{"formula": "bare Ru(0001)", "case": "reaction [C4H9S]* + MoCl5 → Cl* + [C4H9S]MoCl4 at a full inhibitor layer of butanethiol (bound by BuSH → C4H9S* + ½ H2; 5.7 per nm²), less one molecule per cell,, 1.57 nm² cell", "xc": "rev-vdW-DF2//r2SCAN+rVV10", "remark": "not checked against measurements; the separated products may be too high", "reaction energy from the separated reactants to the separated products [eV]": 0.72}
{"formula": "a-Al2O3 on a-In3GaZn2O8", "case": "In atom (bonded to 6 O at 2.07 to 2.46 Å; 3.1 Å from the defect's centre; 1.4 Å into the amorphous In3GaZn2O8 from the interface) at interstitial H (charge +1; 1.2 Å into the amorphous Al2O3 from the interface) in a stack", "xc": "r2SCAN ΔSCF on HSE06 geometries", "remark": "atoms' shifts narrowly missed their lab check; one small model of the interface; includes a wider rearrangement of the stack", "ΔEB(In 3d) referenced to the average line position inside the a-In3GaZn2O8 layer without the defect [eV]": 0.64}
{"formula": "(0001)-oriented α-Al2O3 with a hydroxylated surface, 15.3 bridge-bonded OH per nm²", "case": "reaction O-H* + HfCl4 → O-HfCl3* + HCl (first ligand exchange), 1.37 nm² supercell", "xc": "RPBE//r2SCAN+rVV10", "remark": "r2SCAN+rVV10 missed its lab check on barriers", "energy barrier measured from the adsorbed state [eV]": 0.95, "apparent barrier referenced to separated reactants [eV]": 0.35}
{"formula": "bare TiN(100)", "case": "Hf atom (in Cl3Hf; bonded to 3 Cl, and to N of the surface) of the adsorbed product of the step HfCl4 → HfCl3* + Cl*, coverage 0.86 per nm²", "xc": "PBEsol ΔSCF on r2SCAN+rVV10 geometries", "remark": "not checked against measurements; the program warned about the relaxation's electronic state; the product may have lower forms; less sure for a transition metal in a compound", "Hf 4f7/2 chemical shift from hafnium bonded to 4 Cl in the free HfCl4 molecule, vacuum-referenced by adding the adsorbate-free surface's work function [eV]": -5.26}
{"formula": "SiH3(NMe2) adsorbed on hydroxylated β-Ga2O3(010), with 5.8 terminal OH and 5.8 bridging OH per nm²", "case": "intact molecule, surface coverage 0.73 nm^-2", "xc": "RPBE-D3//r2SCAN+rVV10", "remark": "not checked against measurements", "E_ads (negative for stable adsorption) [eV]": -0.67}
{"formula": "wz-Al0.67Sc0.33N with a cation-site Y concentration of 16.7%", "case": "stress-free, Al24Sc16Y8N48 SQS supercell, one configuration", "xc": "r2SCAN+rVV10", "remark": "not checked against measurements", "lattice constant a [Å]": 3.404, "c-axis length [Å]": 5.006}
{"formula": "SiO2(101) (α-cristobalite, single SiOH: 4.9 nm⁻²)", "case": "N atom (in C4H12NSi; bonded to H, C and Si; accepting an H bond from O, donating an H bond to O) of the adsorbed product of the step O-H* + SiH2(NHtBu)2 → O-SiH2(NHtBu)* + tBuNH2, adsorbed at an areal density of 0.61/nm²", "xc": "HSE06 ΔSCF on r2SCAN+rVV10 geometries", "remark": "not checked against measurements; the product may have lower forms", "core-level N 1s binding-energy shift (relative to N bonded to H, C and Si in gaseous SiH2(NHtBu)2) [eV]": 0.54}
{"formula": "bare Mo(110) slab", "case": "surface Mo atom (bonded to 10 Mo, and to O and Si of the adsorbate; 0.2 Å above the adsorbate-free surface's top heavy atom) beside reacted Si(nPr)(OMe)3 (split into C5H13O2Si (on Mo) and CH3O (on Mo)), adsorbed at an areal density of 0.65/nm²", "xc": "r2SCAN on r2SCAN+rVV10 geometries", "remark": "other products may be lower", "Bader atomic charge q(Mo) in the electronic ground state [e]": 0.28, "Bader charge on Mo in the core-hole state, including the charge of the hole [e]": -0.17}
{"formula": "reaction CN* → C* + N* on Hf/N-terminated HfN(100)", "xc": "harmonic transition-state theory on RPBE//rev-vdW-DF2", "remark": "the program warned about an electronic state; a much lower path may exist", "log10(kf/s⁻¹) at 200 °C": -26.4, "log10(kf/s⁻¹) at 300 °C": -19.7, "log10(kf/s⁻¹) at 400 °C": -15.0, "300 °C reverse rate constant per site at unit coverages, log10(k/s⁻¹)": 3.5}
{"formula": "OH-terminated m-ZrO2(-111) (4.5 bridging OH nm⁻²)", "case": "C atom (in C6H13S; bonded to 3 H and C) of reacted HexSH (split into C6H13S (on Zr) and H (on O)), adsorbed at an areal density of 0.75/nm²", "xc": "r2SCAN ΔSCF on r2SCAN+rVV10 geometries", "remark": "its lab check passed, but had no case like this; other products may be lower", "C 1s BE (vs. E_vac of the adsorbate-free surface, one-point calibration to experiment) [eV]": 289.25}
{"formula": "monoclinic hafnium oxide", "case": "substitutional chromium impurity at the hafnium site (Cr_{Hf}), charge -2, spin 2, about C1 symmetry, nucleus: O with 3 Hf at 2.05 to 2.13 Å, 3.31 Å from the atom with the most spin", "xc": "r2SCAN on HSE06 geometries", "remark": "the sign means little, as η is near 1", "nuclear quadrupole coupling constant of ¹⁷O [MHz]": -0.62}
{"formula": "vacancy-compensated Er-doped Pca2₁ ZrO2, Er on 12.5% of cation sites and vacancies on 3.12% of O sites", "case": "at zero stress, single quasirandom Zr28Er4O62 supercell without domain walls, tensor axes: 1 long axis, 3 along P (P = 0 in fluorite)", "xc": "r2SCAN+rVV10", "remark": "not checked against measurements; a more distorted form of the stress-free polar phase is lower", "elastic stiffness constant C44 [GPa]": 71, "elastic stiffness constant C55 [GPa]": 69, "elastic stiffness constant C66 [GPa]": 101}